DFT results

EuCuAs (space group P4/nmm, #129) | SevenNet-0 (machine-learned potential) | energy relative to the I41md phase: 65.44 meV/atom
HfPtO4 (space group Cmmm, #65), input structure: Cmmm, No. 65 | rev-vdW-DF2 | energy relative to the I41md phase: -17.95 meV/atom
TaP (space group Fm-3m) | TPSS (remark: doubtful: it includes the strain energy of another functional's geometry) | energy relative to the I41md phase: 540.9 meV/atom
ZrTe (space group F-43m, #216) | MS2 (remark: doubtful: it includes the strain energy of another functional's geometry) | energy relative to the I41md phase: 972.8 meV/atom